Computed values

According to derived from perturbation theory for the dielectric response (r2SCAN), LuSI [No. 59] has a difference between the two highest principal refractive indices of 0.097.